At the PBEsol level, InGaAl₃Sb₅ [R3m, no. 160] (-3% biaxial strain in the (0001) plane) shows an energy relative to the unstrained cell of 19.10 meV/atom and a mean in-plane stress, positive in tension of -3.537 GPa.
According to HSE06+D3(BJ), C₁₂H₁₆Cl₂AuN₄O₂ [P1̄, no. 2] (-1.6% biaxial strain in the (001) plane) has a calculated band gap of 0.00 eV.